Simulation summary

| Crystal | Space group | System | Method | Theoretical lowest direct bandgap [eV] |
|---|---|---|---|---|
| ordered Ge0.125Si0.875 | Pmm2, No. 25 | under an applied pressure of 1 GPa | rSCAN | 0.854 |